DFT results

Compound; Space group; Case; Method; Remark; Defect formation energy [eV]
ScSeS; C2/m; neutral H interstitial, 36-atom cell, from the pure elements; SOGGA; doubtful: it includes the strain energy of another functional's geometry; 0.5
Ca2GeS4; P21; neutral Ca vacancy (site 1 of 2), 28-atom cell, from the pure elements; r²SCAN; -; 6.2
CsKPdH4; I-4m2; neutral Pd vacancy, 56-atom cell, from the pure elements; HSE; -; 2.3
Hf2TiNbN4; I-4m2; neutral Hf vacancy (site 2 of 2), 32-atom cell, from the pure elements; GGA-PBEsol; doubtful; 2.8
CdHg2ZnTe4; P-4m2; neutral Cd on the Zn site, 32-atom cell, from the pure elements; r²SCAN+rVV10; -; 0.0
TaWMo2N4; C2; neutral N vacancy (next to 3 Mo, 2 Ta and 1 W), 24-atom cell, from the pure elements; GGA-PBEsol; -; 1.5
BaPtBiO6; P312; neutral interstitial O, 27-atom cell, from the pure elements; WC; doubtful: it includes the strain energy of another functional's geometry; 0.5
CaAg2SnS4; I-42m; neutral S on the Sn site, 32-atom cell, from the pure elements; r²SCAN; -; 3.8
YTi2Rh2; I4/mmm; neutral Rh vacancy, 25-atom cell, from the pure elements; PET-OMat-S (machine-learned potential); -; 3.3
Ba2MgPd4Sb3; P-4m2; neutral C interstitial, 30-atom cell, from the pure elements; HSE; doubtful: it includes the strain energy of another functional's geometry; 3.1
Hf7ZrN8; P-1; neutral Hf vacancy (site 4 of 4), 32-atom cell, from the pure elements; r²SCAN; -; 1.4
HfZrSe3Te; Pm; neutral Se-on-Te antisite (next to 1 Hf and 2 Zr), 24-atom cell, from the pure elements; rVV10; -; -0.7
V3Rh5; Amm2; neutral vanadium vacancy (site 2 of 3), 32-atom cell, Rh-rich; MACE-MPA-0 (machine-learned potential); -; 0.8
Ca3Mg3In2; P-62m; neutral Mg on the In site, 24-atom cell, from the pure elements; DFT-LDA; doubtful: it includes the strain energy of another functional's geometry; 1.0
ZnNbF6; P312; neutral H interstitial, 24-atom cell, from the pure elements; MACE-MPA-0 (machine-learned potential); -; 0.8
ordered Ga0.4Al0.6As; C2; neutral Al vacancy (site 1 of 2), 40-atom cell, from the pure elements; r²SCAN; -; 4.5